Simulation summary

DFT (r2SCAN) gives cleavage fracture on (111) planes in ruthenium (Fm-3m, cubic) (split where the atomic layer spacing is 2.19 Å) a traction (at a rigid opening of 0.15 Å) of 23.2 GPa, a traction (at a rigid opening of 0.3 Å) of 34.3 GPa, a traction (at a rigid opening of 0.45 Å) of 38.3 GPa, a traction (at a rigid opening of 0.51 Å) of 38.6 GPa, a traction (at a rigid opening of 0.6 Å) of 38.1 GPa and a traction (at a rigid opening of 0.8 Å) of 34.4 GPa.
DFT (PBEsol) gives cleavage through a sheet of interstitial C in the (0001) plane of Co (P63/mmc) (4.78 C per nm² or 1 per 4 primitive cells of the plane, neutral cell, cut between atomic planes 1.98 Å apart) a traction (at a rigid opening of 0.25 Å) of 33.4 GPa, a traction (at a rigid opening of 0.45 Å) of 42.0 GPa, a traction (at a rigid opening of 0.53 Å) of 42.6 GPa, a traction (at a rigid opening of 0.65 Å) of 41.6 GPa, a traction (at a rigid opening of 0.9 Å) of 35.1 GPa and a traction (at a rigid opening of 1.4 Å) of 18.8 GPa.
DFT (PBEsol) predicts that cleavage fracture on a (110) plane decorated with Sn_Fe substitutional defects in iron (Im-3m, cubic) (4.55 Sn atoms/nm² (1 per 4 primitive surface cells), charge-neutral supercell, cleaved between atomic layers 1.97 Å apart) has a traction (at a rigid opening of 2.2 Å) of 5.60 GPa.
DFT (r2SCAN) gives cleavage fracture on a (111) plane decorated with Mo_Al substitutional defects in aluminum (Fm-3m, cubic) (3.63 Mo atoms/nm² (1 per 4 primitive surface cells), charge-neutral supercell, cleaved between atomic layers 2.30 Å apart) a traction (at a rigid opening of 2.2 Å) of 2.91 GPa.
DFT (r2SCAN) gives cleavage fracture on (110) planes in titanium nitride (Fm-3m, cubic) (interlayer spacing 1.50 Å at the cut, mixed Ti/N termination on both faces) (remark: r2SCAN probably overstates the clean faces' magnetism) a traction (at a rigid opening of 0.15 Å) of 26.5 GPa, a traction (at a rigid opening of 0.3 Å) of 40.7 GPa, a traction (at a rigid opening of 0.45 Å) of 46.3 GPa, a traction (at a rigid opening of 0.54 Å) of 47.1 GPa, a traction (at a rigid opening of 0.6 Å) of 46.8 GPa and a traction (at a rigid opening of 0.8 Å) of 42.8 GPa.
DFT (r2SCAN) predicts that cleavage fracture on (110) planes in niobium carbide (Fm-3m, cubic) (interlayer spacing 1.58 Å at the cut, mixed Nb/C termination on both faces) (remark: r2SCAN probably overstates the clean faces' magnetism) has a traction (at a rigid opening of 0.15 Å) of 25.6 GPa, a traction (at a rigid opening of 0.3 Å) of 40.3 GPa, a traction (at a rigid opening of 0.45 Å) of 47.0 GPa, a traction (at a rigid opening of 0.6 Å) of 48.3 GPa, a traction (at a rigid opening of 0.8 Å) of 44.9 GPa and a traction (at a rigid opening of 1.05 Å) of 37.2 GPa.
DFT (r2SCAN) gives cleavage fracture on a (111) plane decorated with W_Cu substitutional defects in copper (Fm-3m, cubic) (4.52 W atoms/nm² (1 per 4 primitive surface cells), charge-neutral supercell, cleaved between atomic layers 2.06 Å apart) a traction (at a rigid opening of 0.25 Å) of 20.4 GPa, a traction (at a rigid opening of 0.45 Å) of 24.5 GPa, a traction (at a rigid opening of 0.49 Å) of 24.5 GPa, a traction (at a rigid opening of 0.65 Å) of 23.6 GPa, a traction (at a rigid opening of 0.9 Å) of 19.7 GPa and a traction (at a rigid opening of 1.4 Å) of 11.5 GPa.
DFT (r2SCAN) gives cleavage fracture on (110) planes in titanium carbide (Fm-3m, cubic) (interlayer spacing 1.53 Å at the cut, mixed Ti/C termination on both faces) a traction (at a rigid opening of 1.4 Å) of 31.3 GPa, a traction (at a rigid opening of 1.9 Å) of 17.6 GPa, a traction (at a rigid opening of 2.6 Å) of 7.06 GPa and a traction (at a rigid opening of 3.6 Å) of 1.81 GPa.
DFT (r2SCAN) gives cleavage fracture on (110) planes in indium antimonide (F-43m, cubic) (interlayer spacing 2.32 Å at the cut, mixed In/Sb termination on both faces) a traction (at a rigid opening of 1.05 Å) of 8.54 GPa, a traction (at a rigid opening of 1.4 Å) of 6.43 GPa, a traction (at a rigid opening of 1.9 Å) of 3.58 GPa, a traction (at a rigid opening of 2.6 Å) of 1.13 GPa and a traction (at a rigid opening of 3.6 Å) of 0.24 GPa.
DFT (r2SCAN) gives cleavage on the (110) plane of ZrC (Fm-3m) (cut between atomic planes 1.67 Å apart, with Zr and C outermost on both sides) a traction (at a rigid opening of 1.4 Å) of 28.7 GPa, a traction (at a rigid opening of 1.9 Å) of 17.2 GPa, a traction (at a rigid opening of 2.6 Å) of 7.63 GPa and a traction (at a rigid opening of 3.6 Å) of 2.29 GPa.
DFT (r2SCAN) predicts that cleavage fracture on (110) planes in niobium (Im-3m, cubic) (split where the atomic layer spacing is 2.34 Å) has a traction (at a rigid opening of 0.15 Å) of 9.04 GPa, a traction (at a rigid opening of 0.3 Å) of 16.8 GPa, a traction (at a rigid opening of 0.45 Å) of 21.9 GPa, a traction (at a rigid opening of 0.6 Å) of 24.6 GPa, a traction (at a rigid opening of 0.8 Å) of 25.4 GPa and a traction (at a rigid opening of 1.05 Å) of 23.7 GPa.
DFT (r2SCAN) gives cleavage through a sheet of Be on Rh sites in the (111) plane of Rh (Fm-3m) (4.0 Be per nm² or 1 per 4 primitive cells of the plane, neutral cell, cut between atomic planes 2.19 Å apart) a traction (at a rigid opening of 0.25 Å) of 28.6 GPa, a traction (at a rigid opening of 0.45 Å) of 34.3 GPa, a traction (at a rigid opening of 0.65 Å) of 32.7 GPa, a traction (at a rigid opening of 0.9 Å) of 27.0 GPa, a traction (at a rigid opening of 1.4 Å) of 15.3 GPa and a traction (at a rigid opening of 2.2 Å) of 5.07 GPa.
DFT (r2SCAN) gives cleavage on the (110) plane of ZnS (F-43m) (cut between atomic planes 1.91 Å apart, with Zn and S outermost on both sides) a traction (at a rigid opening of 0.15 Å) of 7.68 GPa, a traction (at a rigid opening of 0.3 Å) of 11.7 GPa, a traction (at a rigid opening of 0.45 Å) of 13.4 GPa, a traction (at a rigid opening of 0.51 Å) of 13.6 GPa, a traction (at a rigid opening of 0.6 Å) of 13.4 GPa and a traction (at a rigid opening of 0.8 Å) of 12.2 GPa.
DFT (r2SCAN) predicts that cleavage on the (110) plane of TiAl3 (I4/mmm) (D022 structure, cut between atomic planes 1.35 Å apart, with Al outermost on one side and Ti and Al on the other) (remark: r2SCAN probably overstates the clean faces' magnetism) has a traction (at a rigid opening of 0.15 Å) of 13.4 GPa, a traction (at a rigid opening of 0.3 Å) of 20.9 GPa, a traction (at a rigid opening of 0.45 Å) of 24.7 GPa, a traction (at a rigid opening of 0.6 Å) of 25.9 GPa, a traction (at a rigid opening of 0.8 Å) of 25.1 GPa and a traction (at a rigid opening of 1.05 Å) of 21.8 GPa.
DFT (r2SCAN) predicts that cleavage fracture on (001) planes in indium (I4/mmm, tetragonal) (body-centred tetragonal structure, cut between atomic planes 2.52 Å apart) (remark: in r2SCAN the structure is unstable, or nearly so, even before it's strained) has a traction (at a rigid opening of 1.05 Å) of 3.38 GPa, a traction (at a rigid opening of 1.4 Å) of 2.81 GPa, a traction (at a rigid opening of 1.9 Å) of 1.88 GPa, a traction (at a rigid opening of 2.6 Å) of 0.92 GPa and a traction (at a rigid opening of 3.6 Å) of 0.29 GPa.
DFT (r2SCAN) predicts that cleavage fracture on (111) planes in gold (Fm-3m, cubic) (split where the atomic layer spacing is 2.38 Å) has a traction (at a rigid opening of 0.15 Å) of 8.49 GPa, a traction (at a rigid opening of 0.3 Å) of 12.0 GPa, a traction (at a rigid opening of 0.45 Å) of 12.9 GPa, a traction (at a rigid opening of 0.6 Å) of 12.3 GPa, a traction (at a rigid opening of 0.8 Å) of 10.7 GPa and a traction (at a rigid opening of 1.05 Å) of 8.52 GPa.
DFT (r2SCAN) predicts that decohesion at a (100) layer of interstitial hydrogen atoms in molybdenum (Im-3m, cubic) (Γ_H = 10.07 nm⁻² (1 per primitive 2D cell), cell charge q = 0, cleaved between atomic planes spaced by 1.58 Å) (remark: r2SCAN probably overstates the clean faces' magnetism) has a traction (at a rigid opening of 0.25 Å) of 25.9 GPa, a traction (at a rigid opening of 0.45 Å) of 33.6 GPa, a traction (at a rigid opening of 0.65 Å) of 35.0 GPa, a traction (at a rigid opening of 0.9 Å) of 32.8 GPa, a traction (at a rigid opening of 1.4 Å) of 23.7 GPa and a traction (at a rigid opening of 2.2 Å) of 10.7 GPa.
DFT (r2SCAN) gives cleavage fracture on a (10-10) plane decorated with Be_Al substitutional defects in aluminum nitride (P63mc, hexagonal) (WZ phase, Be coverage of the plane 1.62 nm⁻² = 1 per 4 primitive surface cells, cell charge q = 0, interlayer distance at the cut 1.79 Å, both surfaces Al–N terminated) a traction (at a rigid opening of 0.25 Å) of 37.3 GPa, a traction (at a rigid opening of 0.45 Å) of 43.3 GPa, a traction (at a rigid opening of 0.65 Å) of 40.9 GPa, a traction (at a rigid opening of 0.9 Å) of 33.6 GPa, a traction (at a rigid opening of 1.4 Å) of 18.6 GPa and a traction (at a rigid opening of 2.2 Å) of 5.92 GPa.
r²SCAN+rVV10 predicts that cleavage on the (10-10) plane of C (P63/mmc) (graphitic structure, a cut that shares one atomic plane's atoms between the two sides) (remark: r2SCAN probably overstates the clean faces' magnetism; this cut was chosen for its relaxed work, and a flat one may break fewer bonds) has a traction (at a rigid opening of 0.15 Å) of 78.6 GPa, a traction (at a rigid opening of 0.3 Å) of 107.3 GPa, a traction (at a rigid opening of 0.45 Å) of 112.6 GPa, a traction (at a rigid opening of 0.6 Å) of 106.1 GPa, a traction (at a rigid opening of 0.8 Å) of 90.6 GPa and a traction (at a rigid opening of 1.05 Å) of 60.0 GPa.
DFT (r2SCAN) gives cleavage fracture on (11-20) planes in tantalum nitride (P-6m2, hexagonal) (WC structure, interlayer spacing of 1.47 Å at the cut, mixed Ta/N termination on both faces) (remark: r2SCAN probably overstates the clean faces' magnetism) a traction (at a rigid opening of 0.15 Å) of 36.3 GPa, a traction (at a rigid opening of 0.3 Å) of 57.1 GPa, a traction (at a rigid opening of 0.45 Å) of 66.3 GPa, a traction (at a rigid opening of 0.55 Å) of 67.7 GPa, a traction (at a rigid opening of 0.6 Å) of 67.4 GPa and a traction (at a rigid opening of 0.8 Å) of 61.4 GPa.
DFT (r2SCAN) predicts that cleavage through a sheet of interstitial H in the (0001) plane of SiC (P63mc) (4H polytype, 24.4 H per nm² or 2 per primitive cell of the plane, neutral cell, cut between atomic planes 1.89 Å apart, with Si outermost on one side and C on the other) (remark: the guests by themselves already part the crystal) has a traction (at a rigid opening of 2.2 Å) of 0.14 GPa.
DFT (r2SCAN) predicts that cleavage fracture on (001) planes in hafnium disilicide (Cmcm, orthorhombic) (C49 structure, axes c < a < b, cut between atomic planes 1.82 Å apart, with Hf and Si outermost on both sides) has a traction (at a rigid opening of 1.05 Å) of 16.0 GPa, a traction (at a rigid opening of 1.4 Å) of 8.28 GPa, a traction (at a rigid opening of 1.9 Å) of 3.80 GPa, a traction (at a rigid opening of 2.6 Å) of 1.85 GPa and a traction (at a rigid opening of 3.6 Å) of 0.71 GPa.
DFT (r2SCAN) predicts that cleavage through a sheet of interstitial He in the (111) plane of Si (Fd-3m) (1.95 He per nm² or 1 per 4 primitive cells of the plane, neutral cell, cut between atomic planes 2.36 Å apart) has a traction (at a rigid opening of 2.2 Å) of 2.36 GPa.
DFT (r2SCAN) gives cleavage on the (010) plane of TiSi2 (Fddd) (C54 structure, axes b < a < c, cut between atomic planes 1.20 Å apart, with Ti and Si outermost on both sides) a traction (at a rigid opening of 0.15 Å) of 16.0 GPa, a traction (at a rigid opening of 0.3 Å) of 25.8 GPa, a traction (at a rigid opening of 0.45 Å) of 30.9 GPa, a traction (at a rigid opening of 0.6 Å) of 32.7 GPa, a traction (at a rigid opening of 0.8 Å) of 31.5 GPa and a traction (at a rigid opening of 1.05 Å) of 26.0 GPa.
DFT (r2SCAN) gives cleavage fracture on (111) planes in ceria (Fm-3m, cubic) (fluorite structure, cleaved between atomic layers 1.57 Å apart, both surfaces O-terminated) a traction (at a rigid opening of 0.15 Å) of 10.0 GPa, a traction (at a rigid opening of 0.3 Å) of 14.0 GPa, a traction (at a rigid opening of 0.41 Å) of 14.7 GPa, a traction (at a rigid opening of 0.45 Å) of 14.6 GPa, a traction (at a rigid opening of 0.6 Å) of 13.6 GPa and a traction (at a rigid opening of 0.8 Å) of 11.3 GPa.
DFT (r2SCAN) gives cleavage fracture on (110) planes in ruthenium aluminide (Pm-3m, cubic) (interlayer spacing 2.11 Å at the cut, mixed Ru/Al termination on both faces) (remark: r2SCAN probably overstates the clean faces' magnetism) a traction (at a rigid opening of 1.05 Å) of 25.5 GPa, a traction (at a rigid opening of 1.4 Å) of 17.0 GPa, a traction (at a rigid opening of 1.9 Å) of 8.94 GPa, a traction (at a rigid opening of 2.6 Å) of 3.32 GPa and a traction (at a rigid opening of 3.6 Å) of 0.73 GPa.
DFT (r2SCAN) gives cleavage on the (100) plane of HfO2 (P21/c) (baddeleyite structure, axes a < b < c, β = 100°, cut between atomic planes 0.72 Å apart, with O outermost on both sides) a traction (at a rigid opening of 1.4 Å) of 14.8 GPa, a traction (at a rigid opening of 1.9 Å) of 6.79 GPa, a traction (at a rigid opening of 2.6 Å) of 2.38 GPa and a traction (at a rigid opening of 3.6 Å) of 0.55 GPa.
DFT (r2SCAN) gives decohesion at a (10-10) layer of interstitial hydrogen atoms in silicon nitride (P63/m, hexagonal) (isostructural with β-Si3N4, 1 hydrogen per primitive planar cell (4.53 per nm²), uncharged cell, split between atomic planes separated by 1.24 Å to expose silicon on each side) a traction (at a rigid opening of 2.2 Å) of 2.41 GPa.
DFT (r2SCAN) predicts that cleavage on the (001) plane of TiAl (P4/mmm) (L10 structure, cut between atomic planes 2.03 Å apart, with Ti outermost on one side and Al on the other) (remark: r2SCAN probably overstates the clean faces' magnetism) has a traction (at a rigid opening of 1.4 Å) of 19.8 GPa, a traction (at a rigid opening of 1.9 Å) of 13.4 GPa, a traction (at a rigid opening of 2.6 Å) of 5.72 GPa and a traction (at a rigid opening of 3.6 Å) of 1.11 GPa.